transition-state theory on RPBE with r²SCAN+rVV10's prefactor predicts that an isolated Au adatom on Ir(111) under 1.5% biaxial compressive strain (remark: not checked against measurements; only a scale, as the barrier is under 3 kT) has a rate per path of hopping in the easiest direction (250 °C) of 7.4e+10 s⁻¹ and a rate per path of hopping in the easiest direction (400 °C) of 1.4e+11 s⁻¹.
r²SCAN ΔSCF on HSE06 geometries gives a Si atom (bonded to 4 Si at 2.31 to 2.36 Å; 2.4 Å from the defect's centre; 4.8 Å into the Si from the interface) at a Si vacancy (charge +1; spin moment 1 μB; 3.4 Å into the Si from the interface) in a stack of SiO2 on Si(001) (model 3) (remark: atoms' shifts narrowly missed their lab check; one small model of the interface; the mean of any spin-split line; atoms move off their sites; the defect has rebonded away from its first site; the frozen core made Si's shifts 12% too large in test molecules) a core-level Si 2p binding-energy shift (relative to the mean line inside the Si without the defect) of 0.12 eV.
rev-vdW-DF2//r²SCAN+rVV10 predicts that silicon (100) surface, initially bare with p(2×2) buckled dimers, with 1.7 × 10¹⁴ I atoms/cm² adsorbed (lateral cell area of 1.18 nm²) (remark: r2SCAN+rVV10 missed its lab check on level shifts) has a shift of the vacuum level from the unmodified surface (against the potential deep in the slab) of 0.12 eV.
r²SCAN+rVV10 predicts that a 4-atom Mn cluster on bare ZrN(100) (unreacted with the surface) (remark: this method missed its lab check) has an energy of the heaped or upright form less the flat-lying form of 0.54 eV.
DFT (r2SCAN) predicts that Ag on Al's site in Al8SbAs7 (space group F-43m) (an ordered alloy, on the 16e site with 4 As neighbours at a mean 2.48 Å) has a distance from the Ag atom to its nearest neighbour, As (charge -1) of 2.56 Å, a displacement of the Ag atom from the lattice site (charge -1) of 0.04 Å, a distance from the Ag atom to its nearest neighbour, As (charge -2) of 2.55 Å and a displacement of the Ag atom from the lattice site (charge -2) of 0.03 Å.
HISS gives C incorporated on the O sublattice in hexagonal La₂O₃ (net spin moment: 2 μB for charge +2, 1 μB for charge +1) (remark: one charge is never the lowest (negative U); such values missed their lab check) a vertical emission energy if radiative (electron capture at charge +2) of 1.18 eV and a vertical photoionization energy (electron release from charge +1) of 3.36 eV.
PBEsol ΔSCF on r²SCAN+rVV10 geometries predicts that a surface C atom (bonded to H and 2 Si, and to O of the adsorbate; 0.3 Å above the adsorbate-free surface's top heavy atom) beside adsorbed atomic O on 4H-SiC(0001̄) slab with one H atom bonded to each top-layer C atom (coverage 1.02 × 10¹⁴ cm⁻²) (remark: at best metastable, as a reacted form is lower; a bond of the surface opens) has a core-level C 1s binding energy (from the vacuum level of the adsorbate-free surface, calibrated to one measured line) of 288.04 eV and a core-level C 1s binding-energy shift (relative to the substrate's own line) of 1.89 eV.
DD-r²SCAN gives a H–Fe defect pair (Hᵢ–Fe_Ga) in β-Ga₂O₃ (ground-state structure at each charge state q) (remark: the supercell may bias an open shell's anisotropy; not checked against measurements) a slope of the formation energy with tensile biaxial strain in the (001) plane (charge +1, Fermi level at the valence band top) of -59 meV/% and a slope of the formation energy with tensile strain under uniaxial stress along [100] (charge +1, Fermi level at the valence band top) of -20 meV/%.
DFT (r2SCAN) gives W_Ru substitutional defect at the coincidence-site interface of RuAl(110) and cubic (3C) SiC(111) with Si termination (lowest-energy site, one solute atom per 1.64 nm², 13:20 surface unit cell match, twist angle 16.1°, SiC strain 0.8% and -1.3%) (remark: an idealized interface, with no sites tried inside the SiC; the host has moments that may be an artifact) a Voronoi volume of the W solute of 14.8 Å³.
DFT (r2SCAN) gives an O atom (bonded to 3 In; 2.94 Å from the defect) at an O vacancy (charge +2; the missing O was bonded to 4 In; nearest metals In at 2.4 Å, In at 2.4 Å, In at 2.6 Å, In at 2.7 Å and Ga at 3.3 Å) in a-In–Ga–Zn–O with cation ratio In:Ga:Zn = 3:2:1 (remark: not checked against measurements; a learned potential made the glass; includes a lasting rearrangement of the glass; without the cell's charged background, about 0.2 eV higher per unit of positive charge; with the core hole its sign may differ) an initial-state O 1s binding-energy shift (relative to its element's mean in the defect-free film) of -0.29 eV and an initial-state O 1s binding-energy shift (relative to the same atom without the defect) of 0.04 eV.
r²SCAN+rVV10 gives the band of the O-H stretch of OH bonded to Si (one mode per cell) at the reacting site before the step B-O-H* + Hf(NMe2)4 → B-O-Hf(NMe2)3* + HNMe2 (earlier: BCl3 binds at O-H and loses Cl as HCl, then H2O replaces the grafted group's Cl with OH, releasing HCl (twice)) on low-cristobalite SiO₂(101) (single-silanol coverage: 4.9 nm⁻²) (lateral cell size 1.6 nm²) (remark: not checked against measurements) an infrared intensity (per cell, field normal to the surface) of 18 km/mol.
DFT (r2SCAN) gives B incorporated on the N sublattice in Ga1 N1 (defect charge -1, spin magnetic moment 1 μ_B) an on-site force constant of B (softest direction) of 15.2 eV/Å², an on-site force constant of B (intermediate direction) of 17.4 eV/Å² and an on-site force constant of B (stiffest direction) of 19.1 eV/Å².
HSE06 on r²SCAN geometries gives indium on the boron sublattice at the B-core 30° Shockley partial dislocation in B1 P1 (space group F4̄3m) (Burgers vector 1/6⟨112⟩, line along ⟨110⟩, glide plane (111), core structure: glide set, with its core atoms paired along the line, one defect per 12.8 Å of line) (remark: not checked against measurements) a most stable charge state (at the core, Fermi level at mid-gap) of 0.00 e, a most stable charge state (in the bulk, Fermi level at mid-gap) of 0.00 e and a transition level above the bulk valence band (+2/0, at the core) of 0.27 eV.
r²SCAN+rVV10 predicts that the tetragonal polymorph of HfO₂ (P42/nmc) with 3.12% of its cation sites taken by Ca and 3.12% by W (σ = 0, single SQS configuration, Hf₃₀CaWO₆₄) has an effective coordination number of Ca of 7.6, a mean bond length of Ca of 2.338 Å, an effective coordination number of Hf of 6.6, a mean bond length of Hf of 2.135 Å, an effective coordination number of W of 4.4 and a mean bond length of W of 1.847 Å.
DFT (r2SCAN) predicts that a near-interface V_Si for SiO₂ on polar-face 4H-SiC (model 3) (interface 1 between SiO₂ and the Si face, (0001), of 4H-SiC, site 0.6 Å into the 4H-SiC, bonded to 3 C and 1 O) (remark: one site in one model; the defect moves or rebonds away from this site; includes a wider rearrangement of the stack; its rebonding leaves an atom further out short of a bond; a broken-symmetry spin state; the same calculation in HSE06 missed its lab check) has an effective correlation energy U (charge +1) of 0.95 eV and an effective correlation energy U (charge 0) of 0.23 eV.
DFT (r2SCAN) gives an O atom (neighbours Zn at 1.96 Å (which has 5 O), In at 2.12 Å (4 O), In at 2.16 Å (5 O), In at 2.36 Å (7 O); 3.14 Å from the defect) at an O vacancy holding one H (charge 0; as H on metal; the missing O was bonded to 2 In and 1 Zn; nearest metals In at 2.0 Å, In at 2.0 Å, Zn at 2.2 Å, Ga at 2.9 Å and Ga at 3.0 Å) in amorphous-phase InGaZnO₄ (remark: not checked against measurements; a learned potential made the glass; it may ionize in a larger cell; this form is never the stable one in HSE06) an isotropic ¹⁷O hyperfine coupling of -77.0 MHz, a principal ¹⁷O hyperfine value (smallest in size) of -65.0 MHz, a principal ¹⁷O hyperfine value (middle in size) of -65.0 MHz and a principal ¹⁷O hyperfine value (largest in size) of -100 MHz.
HSE06 on r²SCAN geometries gives an In atom (neighbours O at 2.02, 2.11, 2.14 and 2.23 Å; nearest metal Ga at 2.95 Å; 2.4 Å from the defect) at an O vacancy (charge +2; the missing O was bonded to 2 In and 1 Ga; nearest metals Ga at 2.0 Å, In at 2.4 Å, In at 2.4 Å, Zn at 3.1 Å and Ga at 3.3 Å) in a-In–Ga–Zn–O with cation ratio In:Ga:Zn = 2:1:2 (remark: such values missed their lab check, which had only other elements; a learned potential made the glass) a quadrupole coupling C_Q of ¹¹⁵In of -327 MHz and a field-gradient asymmetry η of 0.46.
DD-PBE0 on HSE06 geometries gives a Sc–Ca defect pair (Sc_Al–Ca_Al) in Al1 N1 (charge +1, spin 1, about Cs symmetry, nucleus: Al with 4 N at 1.85 to 1.94 Å, 1.94 Å from the atom with the most spin, mean of 2 alike) (remark: the isotropic part lacks core polarization) an isotropic ²⁷Al hyperfine coupling a of -10.9 MHz and an axial ²⁷Al hyperfine coupling b (A∥ = a + 2b) of 0.48 MHz.
LAK on r²SCAN geometries gives an O atom (bonded to 2 In and 2 Ga at 1.97 to 2.22 Å) in a-In-Ga-O (cation ratio In:Ga = 2:1) (melt-quench model no. 7, without defects) (remark: such values missed their lab check; a learned potential made the glass) a quadrupole coupling C_Q of ¹⁷O of 1.82 MHz.
hybrid DFT (HSE06) gives a Re–N defect pair (Re_Mo–N_S) in 2H-MoS₂ (space group P6₃/mmc) (2H polytype, at the measured lattice, charge 0, Cs symmetry, local vibrational mode: the 2nd highest of 4) a harmonic wavenumber of 568 cm-1.
r²SCAN+rVV10 predicts that tetragonal (P42/nmc) HfO2 with Sc on 6.25% of the cation sites and P on 6.25% of the cation sites (stress-free, one quasi-random Hf28Sc2P2O64 cell) (remark: the tetragonal cell is distorted, and is tetragonal only on average) has a mean Bader charge of Sc of 2.14 e, a mean Bader charge of Hf of 2.74 e, a mean Bader charge of P of 3.87 e and a mean Bader charge of O of -1.39 e.
hybrid DFT (HSE06) gives Al on C's site next to S on C's site in C (space group Fd-3m) (in its lowest form at each charge) a relaxation volume (charge -1, Fermi level at the valence band top) of 18.7 Å³, a relaxation volume (charge -1, Fermi level at the conduction band bottom) of 17.9 Å³, a slope of the formation energy with tensile biaxial strain in the (001) plane (charge -1, Fermi level at the valence band top, minimum over orientations) of -1244 meV/%, a slope of the formation energy with tensile biaxial strain in the (001) plane (charge -1, Fermi level at the valence band top, maximum over orientations) of -830 meV/%, a slope of the formation energy with tensile strain under uniaxial stress along [110] (charge -1, Fermi level at the valence band top, minimum over orientations) of -916 meV/% and a slope of the formation energy with tensile strain under uniaxial stress along [110] (charge -1, Fermi level at the valence band top, maximum over orientations) of -315 meV/%.
CCSD(T)//ωB97X-D3(BJ) gives the gas-phase ion-pair formation e⁻ + SiMe2(OtBu) → SiMe(OtBu)⁺ + CH3⁻ + e⁻ (remark: not checked against measurements) a thermochemical threshold energy at 0 K of 9.78 eV.
DFT-PBEsol predicts that the band of the Si-N stretch of NH2 bonded to Si (3 modes per cell) at the reacting site before the step N-H* + HfCp(NMe2)3 → N-Hf(C5H5)(NMe2)2* + HNMe2 on β-Si₃N₄(0001) surface terminated with 6.0 NH₂ and 6.0 NH per nm² (lateral cell size 1.5 nm²) (remark: not checked against measurements; rough, from few k-points) has an infrared intensity (per cell, summed over both in-plane directions) of 320 km/mol.